First-principles data

## Ag2CdSiSeS3 (Cm)
r2SCAN+rVV10 results
net magnetization: 0.00 μB/atom